First-principles data

Calculations on the (101) surface of La4Y4Sc (I4/mmm, no. 139) (slab thickness = 9.1 Å) with vdW-DF3-opt1 (remark: doubtful: it includes the strain energy of another functional's geometry) yield a surface energy of 1.15 J m-2.
With PET-MAD-S 1.6 (machine-learned potential), we obtain for the (10-10) surface of Sr2RhGa6 (P-3m1, no. 164) (slab thickness = 15.6 Å) a surface energy of 0.57 J m-2.
With GGA-PBEsol, we obtain for the (010) surface of Mg4La2PtPd (Amm2, no. 38) (slab thickness = 8.5 Å) a surface energy of 1.06 J m-2.
With rev-vdW-DF2, we obtain for the (110) surface of Nb2MoZn (P4/mmm, no. 123) (slab thickness = 9.2 Å) (remark: doubtful: it includes the strain energy of another functional's geometry) a surface energy of 2.40 J m-2.
With r²SCAN+SOC, we obtain for the (010) surface of Hf2Mo3Si4 (P21/c, no. 14) (slab thickness = 10.0 Å) (remark: doubtful: it includes the strain energy of another functional's geometry) a surface energy of 2.37 J m-2.
Calculations on the (110) surface of RhNi2Al3 (P4/mmm, no. 123) (slab thickness = 12.3 Å) with HSE (remark: doubtful: it includes the strain energy of another functional's geometry) yield a surface energy of 1.85 J m-2.
Calculations on the (101) surface of Ca5Zn4Ga (P4/mmm, no. 123) (slab thickness = 14.2 Å) with GGA-PBEsol yield a surface energy of 0.92 J m-2.
With r²SCAN+SOC, we obtain for the (100) surface of Pt2CuZn (I4/mmm, no. 139) (slab thickness = 5.9 Å) (remark: doubtful: it includes the strain energy of another functional's geometry) a surface energy of 1.93 J m-2.
With PET-OMat-S (machine-learned potential), we obtain for the (10-10) surface of La6IrCo (R-3) (5.9 Å film) a surface energy of 0.38 J m-2.
Calculations on the (110) surface of Fe3Co2Pt4Ni (Pmm2, no. 25) (slab thickness = 8.6 Å) with HSE (remark: doubtful: it includes the strain energy of another functional's geometry) yield a surface energy of 1.74 J m-2.
Calculations on the (110) surface of Fe2Ir5Ni2 (C2/m, no. 12) (slab thickness = 10.6 Å) with OFR2 (remark: not the ground state; doubtful: it includes the strain energy of another functional's geometry) yield a surface energy of 2.92 J m-2.
Calculations on the (11-20) surface of GaGeSb (R-3m, no. 166) (slab thickness = 8.4 Å) with GGA-PBEsol yield a surface energy of 0.70 J m-2.
Calculations on the (100) surface of Ce2Pd2Cd (P4/mbm, no. 127) (slab thickness = 3.8 Å) with GGA-PBEsol yield a surface energy of 1.35 J m-2.
With HSE, we obtain for the (10-10) surface of La3NiSn (P63/mmc, no. 194) (slab thickness = 12.8 Å) (remark: doubtful: it includes the strain energy of another functional's geometry) a surface energy of 0.60 J m-2.
Calculations on the (010) surface of YScGe2 (Pmc21) (16.7 Å film) with GGA-PBEsol yield a surface energy of 1.62 J m-2.
With GGA-PBEsol, we obtain for the (110) surface of Sc2RuCo (P4/mmm, no. 123) (slab thickness = 8.8 Å) a surface energy of 2.07 J m-2.